Ni3InAl2 [P4/mmm] was studied in PET-OMat-S (machine-learned potential), where its lowest optical-branch frequency at the BZ center (negative for an imaginary mode) equals 97.81 cm^-1.

KSbS2 [P-3m1] was studied in r2SCAN, where its lowest optical-branch frequency at the BZ center (negative for an imaginary mode) equals -31.11 cm^-1, its ⟨ε_∞⟩ equals 7.896 and its n_∞ (orientational average) equals 2.810.

Ta2AuSi [P4/mmm] was studied in PET-OMat-S (machine-learned potential), where its lowest optical-branch frequency at the BZ center (negative for an imaginary mode) equals 76.22 cm^-1.

Within r2SCAN, Ba3As2P4N8O6 [P-1] (+2.4% axial strain in the [001] direction) is found to have a lowest optical-branch frequency at the BZ center (negative for an imaginary mode) of 59.54 cm^-1, a ⟨ε_∞⟩ of 3.701 and a n_∞ (orientational average) of 1.924.

AgHg2GaTe4 [I-42m] ((001)-plane biaxial strain: +2.4%) was studied in BEEF-vdW, where its lowest optical-branch frequency at the BZ center (negative for an imaginary mode) equals 18.40 cm^-1.

Within PBEsol, P2Te2SeS [P-1] is found to have a lowest optical-branch frequency at the BZ center (negative for an imaginary mode) of 50.47 cm^-1.

Within MACE-MPA-0 (machine-learned potential), MnCo2Ge [Fm-3m] (+1.6% axial strain in the [111] direction) is found to have a lowest optical-branch frequency at the BZ center (negative for an imaginary mode) of 194.2 cm^-1.

Within PBEsol, MnPt [Pmma] (remark: not the ground state) is found to have a lowest optical-branch frequency at the BZ center (negative for an imaginary mode) of 31.22 cm^-1.

Within r2SCAN, CdHg3ZnSe5 [Imm2] (P = 8 GPa) is found to have a lowest optical-branch frequency at the BZ center (negative for an imaginary mode) of -29.18 cm^-1.

Within rVV10, Sn4Te4SeS [P2/m] is found to have a lowest optical-branch frequency at the BZ center (negative for an imaginary mode) of 34.09 cm^-1.

Within r2SCAN, Ba2SrRuS6 [I4/m] is found to have a lowest optical-branch frequency at the BZ center (negative for an imaginary mode) of -97.26 cm^-1.

AlGaAsSb [Cc] was studied in LDA, where its lowest optical-branch frequency at the BZ center (negative for an imaginary mode) equals 68.20 cm^-1.

Within r2SCAN, Y4ZrScZn6 [C2/m] is found to have a lowest optical-branch frequency at the BZ center (negative for an imaginary mode) of 68.01 cm^-1.

argyrodite Li6PO5Cl was studied in SOGGA, where its lowest optical-branch frequency at the BZ center (negative for an imaginary mode) equals -102.4 cm^-1, its ⟨ε_∞⟩ equals 2.788, its n_∞ (orientational average) equals 1.670 and its optical birefringence (extraordinary minus ordinary) equals 0.000.

Within HSE06, PdPtH6 [R-3] (+1.6% biaxial strain in the (10-10) plane, other dimensions held) is found to have a lowest optical-branch frequency at the BZ center (negative for an imaginary mode) of 151.9 cm^-1.

Hf5Se [C2/m] (cell parameters taken from Hf5Te) was studied in PBEsol, where its lowest optical-branch frequency at the BZ center (negative for an imaginary mode) equals 49.71 cm^-1.